Simulation summary

ZrTi3SO7 (space group Cm, #8) by SevenNet-0+D3(BJ) (machine-learned potential) (remark: doubtful: the cell and its end members may not have kept one structure) => energy of mixing from ZrTi3O8 and ZrTi3S8 in the Cm structure 90.21 meV/atom
ZrTi3S7O (space group Cm, #8) by SevenNet-0+D3(BJ) (machine-learned potential) (remark: doubtful: the cell and its end members may not have kept one structure) => energy of mixing from ZrTi3O8 and ZrTi3S8 in the Cm structure 44.05 meV/atom